First-principles data

Sr2HfSnO6 (strontium hafnium tin oxide) (I4/m, No. 87), Pb-for-Sn substitution (PbSn), on 1 of 4 sublattice sites
functional: PBEsol
a-axis lattice constant: 5.718 angstrom
unit cell dimension c: 8.272 angstrom
average distance from the dopant site to its 6 nearest neighbors: 2.129 angstrom
volumetric strain based on volume per atom: 1.211 %

tetragonal strontium tin oxide
functional: PBE
calculated density: 6.163 g/cc
mean distance to the closest neighbouring atom: 2.186 angstrom
a-axis lattice constant: 5.734 angstrom
unit cell dimension c: 8.336 angstrom
mean nearest-neighbour (NN) distance of tin for a coordination number of 6: 2.081 angstrom
measured: SrSnO3 (perovskite, Pnma): density = 6.434 g/cm³ (from unit-cell volume)

ZrPd12Ge2Si3 (P-6, No. 174)
functional: PET-OMAD-S (machine-learned potential)
C44: 73.75 GPa
highest Γ-point phonon frequency of the simulation cell: 380.1 cm^-1
VRH Poisson's ratio: 0.412
polycrystalline longitudinal elastic wave velocity vl: 4.508 km/s
polycrystalline transverse sound velocity: 1.744 km/s
Debye temperature from elastic wave velocities: 241.2 K

intermetallic NiCu (C2/m, No. 12), (100) face, 16.2 Å thick layer
functional: PBEsol
E_surf: 1.99 J m⁻²